[HSE06] O vacancy with added 2 F near the interface of amorphous HfO2 on amorphous SiO2 (model 2), depth in a-HfO2 = 0.3 Å, relative to interface 1 (remark: one site in one model; shallow levels aren't counted): q for E_VBM ≤ EF ≤ E_CBM in a-HfO2 = 0.00 e